PBEsol on HSE06 geometries predicts that Si_N in aluminum nitride (charge +2, spin 3/2, about C3v symmetry) has a total spin-up minus spin-down population of the Al atoms of 0.66 electrons, a total spin-up minus spin-down population of the N atoms of 1.00 electrons and a total spin-up minus spin-down population of the Si atoms of 1.34 electrons.
PBEsol on HSE06 geometries predicts that interstitial H next to interstitial H in alpha-Al2O3 [R-3c] (charge -1, spin 1/2, about C1 symmetry) (remark: this charge is never the stable one) has a total spin-up minus spin-down population of the Al atoms of 0.03 electrons, a total spin-up minus spin-down population of the H atoms of 0.61 electrons and a total spin-up minus spin-down population of the O atoms of 0.36 electrons.
HSE06 hybrid DFT predicts that Al on Si's site next to In on Si's site in diamond cubic Si [Fd-3m] (charge -1, spin 1/2, about C3v symmetry) has a total spin-up minus spin-down population of the Al atoms of 0.28 electrons, a total spin-up minus spin-down population of the In atoms of 0.26 electrons and a total spin-up minus spin-down population of the Si atoms of 0.47 electrons.